Computed values

r2SCAN gives Be2CuRu (Fm-3m) an rms electron velocity at the Fermi level of 7.15 10⁵ m/s. r2SCAN predicts that RhSn2 (Cmce) has an rms electron velocity at the Fermi level of 6.22 10⁵ m/s. r2SCAN predicts that B4NbV (P6/mmm) has an rms electron velocity at the Fermi level of 6.18 10⁵ m/s. r2SCAN gives CsNb3Sn5 (P6/mmm) an rms electron velocity at the Fermi level of 5.52 10⁵ m/s and an intermediate-to-minimum plasma frequency ratio of 3.3. r2SCAN predicts that In4N4Sc5Zr3 (P3m1) has an rms electron velocity at the Fermi level of 5.14 10⁵ m/s and an intermediate-to-minimum plasma frequency ratio of 9.0. r2SCAN gives FeCu2P2 (C2/m) an rms electron velocity at the Fermi level of 4.48 10⁵ m/s and a squared plasma energy (ħω_p)² of the majority spin channel less that of the minority channel of 0.0 eV². r2SCAN predicts that Pt2Y3 (R-3) has an rms electron velocity at the Fermi level of 1.67 10⁵ m/s. r2SCAN predicts that YPdGa (Pnma) has an rms electron velocity at the Fermi level of 4.42 10⁵ m/s and an anisotropy ratio of the plasma frequency (max/min) of 1.34. r2SCAN predicts that MoAl5 (R-3c) has an rms electron velocity at the Fermi level of 6.07 10⁵ m/s. r2SCAN predicts that Be8Ni4Sc (I4/mmm) has an rms electron velocity at the Fermi level of 5.00 10⁵ m/s and an anisotropy ratio of the plasma frequency (max/min) of 1.22. r2SCAN gives monoclinic NbTe2 an rms electron velocity at the Fermi level of 3.61 10⁵ m/s and an average plasma frequency parallel to the layers calculated with r2SCAN of 2.46 eV. r2SCAN predicts that C2Mn5 (C2/c) has an rms electron velocity at the Fermi level of 2.16 10⁵ m/s and a squared plasma energy (ħω_p)² of the majority spin channel less that of the minority channel of -0.6 eV². r2SCAN predicts that CCd2Th3 (P4_132) has an rms electron velocity at the Fermi level of 1.66 10⁵ m/s. r2SCAN gives FeIr4 (I4/mmm) an rms electron velocity at the Fermi level of 4.58 10⁵ m/s. r2SCAN gives BIrLuNi (P1) an rms electron velocity at the Fermi level of 2.25 10⁵ m/s. r2SCAN gives BaPdSi (P2_13) an rms electron velocity at the Fermi level of 4.77 10⁵ m/s. r2SCAN gives MgSi2Y2 (P4/mbm) an rms electron velocity at the Fermi level of 4.69 10⁵ m/s. r2SCAN gives HfNbP (Pnma) an rms electron velocity at the Fermi level of 4.03 10⁵ m/s. r2SCAN gives In2Zr (I4_1/amd) an rms electron velocity at the Fermi level of 5.78 10⁵ m/s and an intermediate-to-minimum plasma frequency ratio of 1.1. r2SCAN gives 1T-CNb2S2 (P-3m1) an rms electron velocity at the Fermi level of 5.82 10⁵ m/s and an average plasma frequency parallel to the layers calculated with r2SCAN of 4.70 eV. r2SCAN predicts that B2K3Pd6 (R-3m) has an rms electron velocity at the Fermi level of 5.67 10⁵ m/s and an intermediate-to-minimum plasma frequency ratio of 1.5. r2SCAN predicts that LiMnSe2 (P4/mmm) has an rms electron velocity at the Fermi level of 5.68 10⁵ m/s and a squared plasma energy (ħω_p)² of the majority spin channel less that of the minority channel of 16.0 eV². r2SCAN gives Ag7BiO8 (Fm-3m) an rms electron velocity at the Fermi level of 4.49 10⁵ m/s. r2SCAN predicts that CaGeLiPd (Pnma) has an rms electron velocity at the Fermi level of 4.66 10⁵ m/s and an anisotropy ratio of the plasma frequency (max/min) of 3.53.